When gaseous W(O)Et4 (name: tetraethyloxotungsten) is calculated with G0W0@ωB97X-D3(BJ)//ωB97X-D3(BJ) (remark: not checked against measurements), the ionization energy of occupied level 1, counted from the highest, degenerate levels grouped is 8.7 eV, the ionization energy of occupied level 2, counted from the highest, degenerate levels grouped is 9.0 eV, the ionization energy of occupied level 3, counted from the highest, degenerate levels grouped is 10.3 eV, the ionization energy of occupied level 4, counted from the highest, degenerate levels grouped is 10.7 eV, the ionization energy of occupied level 5, counted from the highest, degenerate levels grouped is 11.7 eV and the ionization energy of occupied level 6, counted from the highest, degenerate levels grouped is 11.8 eV. We ran DFT-PBEsol on the band of the Si-O stretch of O bonded to In and Si (one mode per cell) at the reacting site before the step In-O-H* + HfCl4 → In-O-HfCl3* + HCl (earlier: InMe3 binds at O-H and loses Me as CH4, then H2O replaces the grafted group's Me with OH, releasing CH4 (twice)) on α-cristobalite SiO2(101) with 4.9 single silanols per nm² (1.6 nm² cell) (remark: not checked against measurements; rough, from few k-points) and found that its IR intensity per cell summed over both in-plane directions is 51 km/mol. We ran HISS on a Mo-for-Si substitution in zinc blende silicon carbide (overall spin moment 0 μB when the defect charge is +2, 1 μB when it is +1) (remark: this method missed its lab check) and found that its (2+/+) level relative to the valence band maximum is 0.67 eV and its (2+/+) level's depth below the conduction band minimum is 2.08 eV. When an O vacancy in the near-interface region of amorphous Al2O3 on a single MoS2 layer (a-Al2O3 side, 2.1 Å from interface 1, site with 3 Al nearest neighbors) is calculated with r2SCAN+rVV10 (remark: one site in one model; a metastable level in HSE06; not converged with the cell's size; the same calculation in HSE06 missed its lab check), the CTL (+1/0) referenced to the VBM of single-layer MoS2 is 1.42 eV. When a defect pair of an In-for-Ga substitution and a Fe-for-Ga substitution in wurtzite gallium nitride (charge +1, spin 2, about Cs symmetry, nucleus: N with 1 Fe at 1.94 Å and 3 Ga at 1.98 to 1.99 Å, 1.94 Å from the atom with the most spin) is calculated with r2SCAN on HSE06 geometries, the e²Qq/h (¹⁴N) is 0.67 MHz and the Voronoi spin population of the atom is 0.118 electrons. When a defect pair of a Si-on-Hf antisite and a Si-on-Hf antisite in hafnon (hafnium silicate) (charge +2, C1 symmetry, local vibrational mode: the highest of 4 found about its light atoms, in a phonon gap) is calculated with HSE06 at r2SCAN's lattice (remark: its lab check passed, but had no case like this; further local modes may be missing), the harmonic wavenumber is 760 cm^-1. When an added argon atom in amorphous Ta4N5 (in one cell, at the most stable site, with nearby atoms Ta 2.57, N 2.67, N 2.90, N 2.92, N 2.93, Ta 2.94, Ta 3.15, Ta 3.21, Ta 3.23 Å away, without zero-point energy) is calculated with PBEsol on rescaled r2SCAN geometries (remark: not checked against measurements; a most stable site has a host atom moved to another place, and a lower one may have been missed; a learned potential made the glass), the ΔE_sol,min per atom (Ar gas reference) is 2.39 eV. When a defect pair of a N-for-O substitution and a Mg-for-Zr substitution in m-zirconium dioxide (charge 0, spin 1/2, on the O site with 3 Zr at a mean 2.09 Å, about C1 symmetry, nucleus: O with 3 Zr at 2.03 to 2.14 Å, 2.67 Å from the atom with the most spin) is calculated with r2SCAN on HSE06 geometries, the CQ(¹⁷O) is -0.46 MHz and the Voronoi spin population of the atom is 0.037 electrons. When Zn in place of one Ti atom 3.1 Å below the Si/Ti-terminated TiSi(210) surface (axes b < c < a) is calculated with BEEF-vdW on rescaled rev-vdW-DF2 geometries (remark: the same calculation in rev-vdW-DF2 missed its lab check on pure metals), the E_f(Zn_Ti) with respect to solid Zn and Ti is 2.90 eV and the energy change on moving the impurity to this site from an equivalent site 5.1 Å below the surface is -0.26 eV. When the reaction (CH3)3CNH2* → CH3C(CH2)(CH3)NH2* + H* on Ir(111) precovered with 2.9 CH2CHCH2 per nm² (1.03 nm² cell) is calculated with harmonic transition-state theory on optB88-vdW//rev-vdW-DF2 (remark: the same calculation in rev-vdW-DF2 missed its lab check on clean surfaces' barriers; any barrier to entering the layer is left out; may be too fast, as any rise to the separated fragments isn't counted), the log10 of the reactive sticking coefficient at 300 °C, neglecting site blocking by the layer is -2.6. When surface RuH(PF3)2 splitting into RuH(PF3) and PF3, all adsorbed, on Ru/Si-terminated CsCl-type RuSi(110) precovered with 12.3 Si per nm² (0.97 nm² surface supercell) is calculated with harmonic transition-state theory on rev-vdW-DF2 (remark: this method missed its lab check on clean surfaces' barriers; the surface itself rearranges), the base-10 logarithm of the forward reaction rate constant in s⁻¹ at 200 °C is 2.1, the base-10 logarithm of the forward reaction rate constant in s⁻¹ at 300 °C is 4.1, the base-10 logarithm of the forward reaction rate constant in s⁻¹ at 400 °C is 5.5 and the log10 of the reverse rate coefficient in s⁻¹ per surface site at 300 °C, for unit coverages of the reacting species is 7.2. When the reaction Rh(MeCp)(chd)* → Rh(cyclo[CH2CHCHCHCHCH])(MeCp)* + H* on Rh(211) precovered with 1.7 (MeCp) per nm² (1.78 nm² cell, chd: 1,3-cyclohexadiene) is calculated with harmonic transition-state theory on optB88-vdW//rev-vdW-DF2 (remark: the same calculation in rev-vdW-DF2 missed its lab check on clean surfaces' barriers; the layer has a lower arrangement that the search missed; the barrier may be too high, as the path starts above the reactants' lowest state; the saddle has no imaginary mode on a rigid slab; DFT didn't follow the whole path; may be too fast, as any rise to the separated fragments isn't counted), the log10 of the reactive sticking coefficient at 300 °C, neglecting site blocking by the layer is 0.0. We ran rev-vdW-DF2 on Ni(CH2CHCH)Cp adsorbed on Ni/Si-terminated NiSi(010) (axes b < a < c) (remark: an adsorbate's ring lies on the surface, and has nearly left its metal) and found that its d(Ni_ads–Si_surf), shortest is 2.17 Å, its shortest bond from adsorbate Ni to surface Ni is 2.42 Å, its d(C_ads–Ni_surf), shortest is 2.09 Å, its d(C_ads–Si_surf), shortest is 1.91 Å, its r_max(C–C), adsorbate-internal bonds is 1.54 Å and its maximum Ni–C bond distance in the adsorbate is 2.06 Å. We ran harmonic transition-state theory on rev-vdW-DF2 on the reaction Ru(acac)2(CO)2* → Ru(acac)(CO)2* + acac* on Ru(0001) precovered with 3.8 NH per nm² (1.59 nm² cell, acac: acetylacetonate) (remark: this method missed its lab check on clean surfaces' barriers; any barrier to entering the layer is left out; DFT didn't follow the whole path; may be too fast, as any rise to the separated fragments isn't counted) and found that its log10 of the reactive sticking coefficient at 300 °C, neglecting site blocking by the layer is 0.0. We ran optB88-vdW//rev-vdW-DF2 on Al(CH3CH(CH2)CH3)3 adsorbed on Al/Cu-terminated θ-CuAl2(101) (remark: the same calculation in rev-vdW-DF2 missed its lab check; some starts fell apart, so it may be short-lived) and found that its chemisorption or physisorption energy (negative if bound) is -1.31 eV and its formation energy referenced to solid Al and gas-phase CH4 and H2 is 6.27 eV. When N on O's site next to interstitial H in theta-Al2O3 in C2/m (in its lowest form at each charge) is calculated with DFT-HSE06 (remark: the pair may not be bound; not checked against measurements), the min eig(Pij), elastic dipole tensor, q = -2, EF − E_VBM = 0 (positive for expansion) is 9.3 eV, the middle eigenvalue of the elastic dipole tensor, charge state -2, EF at the valence band maximum (positive for lattice expansion) is 10.5 eV and the elastic dipole tensor, max. principal value (q = -2, EF at VBM, > 0 for expansion) is 18.2 eV.